First-principles data

Hg2CdTeSe2 (Cmc21) was studied in r²SCAN+rVV10, where its density equals 7.20 g/cm^3, its decomposition energy (negative if stable) equals 43 meV per atom and its energy of cohesion equals 2.12 eV per atom.
Within r²SCAN, rhombohedral Bi6ZrO12 (#148) is found to have a density of 8.78 g/cm^3, a decomposition energy (negative if stable) of 91 meV per atom, an energy of cohesion of 4.34 eV per atom and a D(EF) of 0.37 per eV per atom.
monoclinic Ni2Ge3O8 (#12) was studied in r²SCAN+U, where its density equals 5.79 g/cm^3 and its decomposition energy (negative if stable) equals 78 meV per atom.
triclinic CaHfGeO5 (#2) (spin-unpolarized) was studied in r²SCAN, where its density equals 5.86 g/cm^3 and its energy of cohesion equals 6.33 eV per atom.
orthorhombic CaRh2O4 (#62) was studied in r²SCAN, where its density equals 6.79 g/cm^3, its decomposition energy (negative if stable) equals -45 meV per atom and its energy of cohesion equals 5.14 eV per atom.
Within GGA-PBEsol, Dy5Mg2 (I4/mmm) is found to have a density of 7.38 g/cm^3, a decomposition energy (negative if stable) of 25 meV per atom and a D(EF) of 1.41 per eV per atom.
monoclinic Ba2Cu2ThTe5 (#12) was studied in r²SCAN+rVV10, where its density equals 6.69 g/cm^3, its decomposition energy (negative if stable) equals -9 meV per atom and its energy of cohesion equals 4.48 eV per atom.
Within r²SCAN, tetragonal BaHfN2 (#129) is found to have a density of 7.93 g/cm^3 and a decomposition energy (negative if stable) of -120 meV per atom.
rhombohedral La2TeBr2 (#166) was studied in r²SCAN+rVV10, where its density equals 5.49 g/cm^3, its decomposition energy (negative if stable) equals 37 meV per atom, its energy of cohesion equals 4.73 eV per atom and its D(EF) equals 0.45 per eV per atom.
Within r²SCAN+rVV10, Ruddlesden–Popper Ba3Zr2O7 is found to have a density of 6.14 g/cm^3, a decomposition energy (negative if stable) of -1 meV per atom and an energy of cohesion of 6.76 eV per atom.
Within r²SCAN, orthorhombic Sc2HfS4 (#65) is found to have a density of 4.77 g/cm^3, a decomposition energy (negative if stable) of 10 meV per atom, an energy of cohesion of 5.80 eV per atom and a D(EF) of 0.41 per eV per atom.
In the lab, GeS2 (Fdd2) shows a density of 2.94 g/cm³ (orthorhombic, 287 K). In the lab, GeS2 (phase not stated) shows a cohesive energy of 3.63 eV per atom (heats of formation). Within r²SCAN+rVV10, orthorhombic GeS2 (Fdd2) is found to have a density of 2.99 g/cm^3, a decomposition energy (negative if stable) of 6 meV per atom and an energy of cohesion of 3.80 eV per atom.
Measurements on SmOF (phase not stated) find a density of 7.17 g/cm³. Within r²SCAN, rhombohedral SmOF (#166) is found to have a density of 7.23 g/cm^3 and a decomposition energy (negative if stable) of -50 meV per atom.
Within r²SCAN+rVV10, monoclinic BiS2 (#12) is found to have a density of 6.29 g/cm^3, a decomposition energy (negative if stable) of 10 meV per atom and an energy of cohesion of 3.24 eV per atom.
rhombohedral PaOI2 (#160) was studied in r²SCAN+rVV10, where its density equals 7.67 g/cm^3, its decomposition energy (negative if stable) equals -63 meV per atom and its energy of cohesion equals 5.37 eV per atom.
Within r²SCAN+rVV10, HfZr2N4 (Pnma) is found to have a density of 8.11 g/cm^3, a decomposition energy (negative if stable) of -5 meV per atom and an energy of cohesion of 7.31 eV per atom.
Within r²SCAN+rVV10, ZnSc2S4 thiospinel is found to have a density of 3.29 g/cm^3, a decomposition energy (negative if stable) of 2 meV per atom and an energy of cohesion of 5.06 eV per atom.
Within r²SCAN, tetragonal Ti2Ta5 (#139) is found to have a density of 13.24 g/cm^3, a decomposition energy (negative if stable) of 51 meV per atom, an energy of cohesion of 6.98 eV per atom and a D(EF) of 1.30 per eV per atom.
In the lab, Cu2S (P43212) shows a density of 5.93 g/cm³ (tetragonal, quenched high-pressure form, specific gravity). In the lab, Cu2S (phase not stated) shows a cohesive energy of 3.55 eV per atom (heats of formation). Within r²SCAN, tetragonal Cu2S is found to have a density of 6.05 g/cm^3, a decomposition energy (negative if stable) of 25 meV per atom and an energy of cohesion of 3.78 eV per atom.
monoclinic Na3Cu2FeO6 (#12) was studied in r²SCAN+U, where its density equals 4.57 g/cm^3 and its decomposition energy (negative if stable) equals 58 meV per atom.
TeSO4 (Cc) was studied in r²SCAN+rVV10, where its density equals 4.29 g/cm^3, its decomposition energy (negative if stable) equals 88 meV per atom and its energy of cohesion equals 3.94 eV per atom.
monoclinic Zn3SbBr3 (#6) was studied in rev-vdW-DF2, where its density equals 4.34 g/cm^3 and its decomposition energy (negative if stable) equals 41 meV per atom.
Within GGA-PBEsol, rhombohedral LuTaC2 (#166) is found to have a density of 12.98 g/cm^3, a decomposition energy (negative if stable) of -85 meV per atom and a D(EF) of 0.16 per eV per atom.
orthorhombic ZrGeTe3 (#62) was studied in r²SCAN+D4, where its density equals 5.61 g/cm^3 and its decomposition energy (negative if stable) equals 49 meV per atom.